First-principles data

r2SCAN gives FeRuRh2 (#123) a reflectance (450 nm) of 74 %, a reflectance (550 nm) of 75 %, a reflectance (633 nm) of 76 % and a reflectance (650 nm) of 76 %.